Simulation summary

With DFT-HSE06, we obtain for a (111)-oriented surface of ZrRb2Br6 (Fm-3m) (18.4 Å slab) a theoretical band gap of 3.98 eV.

Calculations on a (0001)-oriented surface of CdO (P63/mmc) (7.1 Å slab) with DFT-HSE06 yield a theoretical band gap of 1.72 eV. As measured, bulk CdO (Fm-3m) has an optical gap of 2.5 eV (direct).

Calculations on Pb2SiGe7 (Imm2) with DFT-PBEsol yield a theoretical band gap of 0.00 eV.

Calculations on a (10-10)-oriented surface of Cu4Hf3Si2 (P-62m) (21.6 Å slab) with DFT-HSE06 yield a theoretical band gap of 0.00 eV.

Calculations on the (110) surface of Pb2CdSeTe2 (C2/m) (8.3 Å film) with DFT (LDA) yield a theoretical band gap of 1.14 eV.

With vdW-DF2, we obtain for a (001)-oriented surface of epsilon-SnCu3 (Pmmn) (9.6 Å slab) a theoretical band gap of 0.00 eV. Experiment gives bulk SnCu3 (phase not stated) a band gap of 0 eV (a metal, no gap).

With DFT-HSE06, we obtain for a (100) film of NbPd8 (about 8 Å thick ({110} on the underlying cubic axes)) a theoretical band gap of 0.00 eV.

With r2SCAN+D3(BJ), we obtain for the (001) surface of Sr2Sn (Pnma) (10.0 Å film) a theoretical band gap of 0.39 eV.

Calculations on TlCsTe (P3m1) with TASK yield a theoretical band gap of 2.74 eV.

With DFT-HSE06, we obtain for a (101)-oriented surface of W2Ca3N6 (I4/mmm) (3.8 Å slab) a theoretical band gap of 3.15 eV.

With r2SCAN+SOC, we obtain for the (11-20) surface of SrCaAu2Ga2 (P-3m1) (9.1 Å film) a theoretical band gap of 0.00 eV.

With PBEsol+D3(BJ), we obtain for Bi2Hg (P-3m1) a theoretical band gap of 0.00 eV.